Calculated properties

Crystal  Space group  Case  Functional  Remark  Result
cubic indium monoantimonide (InSb)  F$\bar{4}$3m  in shear on (111) along [-1-12], other stresses relaxed  DFT-r2SCAN  -  lowest vibrational frequency of a small supercell strained 28% in shear (rigid translations removed, imaginary shown as negative) 0.64 THz
the reaction IrCl(CO)3* → Ir(CO)3* + Cl* on Si-terminated IrSi(011) (axes b < a < c) precovered with 7.6 Si per nm²  -  1.57 nm² cell  RPBE//rev-vdW-DF2  no saddle, as the path falls straight to the products; the top lies below the separated reactants or products  peak energy of the proposed reaction pathway with respect to the gaseous reactant -1.59 eV